DFT results

| crystal | case | theory | remark | result |
|---|---|---|---|---|
| melt-quenched amorphous Si42.86N57.14 (at.%) | H_N defect | HSE06 | this method missed its lab check in oxides; a learned potential made the glass; only 3 of 6 sites gave a value | standard deviation over sites of the vertical charge transition level above the VBM, charge +2 to +1 0.50 eV |
| melt-quenched amorphous Si54N46 (at.%, 2.952 g/cc) | - | r²SCAN+rVV10 | a learned potential made the glass | Cahill–Pohl κ_min at 300 K 1.5 W m-1 K-1; high-temperature minimum thermal conductivity (Cahill model) 2.2 W m-1 K-1; longitudinal elastic wave speed 9.69 km s⁻¹; S-wave velocity 5.56 km s⁻¹ |
| amorphous B58Si23N19 at 2.611 g/cm³ | - | r²SCAN+rVV10 | a learned potential made the glass; this method failed its lab check; its conductivities tend to be low | 600 K thermal conductivity by the Allen-Feldman (AF) method 1.39 W m-1 K-1 |
| melt-quenched amorphous (Ta2O5)0.37(TiO2)0.519(Bi2O3)0.111 | - | r²SCAN+rVV10 | a learned potential made the glass | harmonic phonon specific heat at 500 K 0.403 kJ/(kg K); harmonic phonon specific heat at 600 K 0.418 kJ/(kg K) |
| a-Co73Hf20Zr7 | - | r2SCAN | a learned potential made the glass | mass density 10.4 g/cm3 |
| melt-quenched amorphous Ge42S58 | - | r²SCAN+rVV10 | a learned potential made the glass | harmonic phonon specific heat at 500 K 0.488 kJ/(kg K); harmonic phonon specific heat at 600 K 0.494 kJ/(kg K) |
| amorphous Ge50Sb10Sn5Te35 | - | r²SCAN+rVV10 | a learned potential made the glass; this method failed its lab check; its conductivities tend to be low | 600 K thermal conductivity by the Allen-Feldman (AF) method 0.179 W m-1 K-1 |
| amorphous Al59Ti29Hf12 oxide | - | r²SCAN+rVV10 | a learned potential made the glass; this method failed its lab check; its conductivities tend to be low | Allen–Feldman thermal conductivity κAF at 300 K 1.21 W m-1 K-1; Dth at 300 K 0.475 mm²/s |